Computed values

- Sr2NiAl2Ga (P-6m2): BLYP D(E) averaged from about 0.2 eV below to about 0.2 eV above EF 0.749 states/eV per atom, Hill-averaged shear modulus GH 22.20 GPa, Hill-averaged Young's modulus 56.88 GPa, elastic stiffness c11 86.11 GPa, elastic stiffness c12 38.04 GPa, elastic stiffness c13 25.94 GPa